* reaction Ir(MeCp)* → Ir* + (MeCp)* on Ir(100): rev-vdW-DF2 Ir-C distance in the transition state (breaking bond) 3.33 Å, magnitude of the transition state's imaginary frequency (rigid slab) 54 cm-1, net Bader charge on the adsorbate in the transition state -0.16 e, zero-point correction to the forward barrier -0.12 eV